Compound & Space group & Case & Functional & Result \\
\hline
MgZnSiO4 & Imma & +2.4% uniaxial strain along [001] & rigid-ion Morse (force field) & ΔE vs. the undeformed cell 3.573 meV atom⁻¹; uniaxial tensile stress (negative in compression) 4.849 GPa \\
Tl2BiSbTe4 & C2/m & +1.5% uniaxial deformation along [100] & DFT (PBE) & ΔE vs. the undeformed cell 0.601 meV atom⁻¹; uniaxial tensile stress (negative in compression) 0.414 GPa \\
Hg2STe & P-4m2 & +1% uniaxial deformation along [001] & Stillinger-Weber (force field) & ΔE vs. the undeformed cell 0.295 meV atom⁻¹; uniaxial tensile stress (negative in compression) 0.326 GPa \\
Ga2NP & Pm & -1% biaxial strain parallel to (100) & MACE-MPA-0+D3(BJ) (machine-learned potential) & ΔE vs. the undeformed cell 1.402 meV atom⁻¹; avg. in-plane stress (+ = tension) -1.468 GPa \\
TiSi6C7 & R3m & -0.75% uniaxial deformation along [0001] & PET-OMat-S (machine-learned potential) & ΔE vs. the undeformed cell 0.862 meV atom⁻¹; uniaxial tensile stress (negative in compression) -3.404 GPa \\
Ba2LaNbO6 & C2/m & -3% (001) biaxial strain, out-of-plane dimension fixed & DFT (PBE) & ΔE vs. the undeformed cell 25.64 meV atom⁻¹; avg. in-plane stress (+ = tension) -8.867 GPa \\
Mo3SSe3Te2 & - & sheet, both in-plane lattice constants changed by +0.5% & PET-OMAD-S (machine-learned potential) & ΔE vs. the undeformed cell 0.571 meV atom⁻¹; average in-plane stress (tensile positive) 0.596 N/m \\
Sn4SeTe3 & P4/mmm & -4.5% biaxial strain parallel to (001) & PET-OMat-S (machine-learned potential) & ΔE vs. the undeformed cell 51.71 meV atom⁻¹; avg. in-plane stress (+ = tension) -6.651 GPa \\
PtPdNi2Ge4 & Pm & +1.5% biaxial strain parallel to (001) & MACE-MPA-0 (machine-learned potential) & ΔE vs. the undeformed cell 3.493 meV atom⁻¹; avg. in-plane stress (+ = tension) 2.401 GPa \\
hexagonal diplatinum silicide & - & -3% uniaxial deformation along [1-100] & MACE-MPA-0 (machine-learned potential) & ΔE vs. the undeformed cell -0.279 meV atom⁻¹; uniaxial tensile stress (negative in compression) -0.151 GPa \\
moganite (silica) & - & -1% uniaxial deformation along [001] & PET-OMat-S (machine-learned potential) & ΔE vs. the undeformed cell 0.171 meV atom⁻¹; uniaxial tensile stress (negative in compression) -0.558 GPa \\
Cs2CdPbBr6 & P4/mmm & -1.5% biaxial strain parallel to (100) & DFT-LDA & ΔE vs. the undeformed cell 3.895 meV atom⁻¹; avg. in-plane stress (+ = tension) -1.241 GPa \\